SrTa<sub>2</sub>S<sub>4</sub>O<sub>2</sub> [C2, No. 5] by GGA-PBEsol -> volume 20.0 Å3/atom
HfTiNb2Ge2 [I4mm] by HSE06 hybrid DFT -> volume 17.6 Å3/atom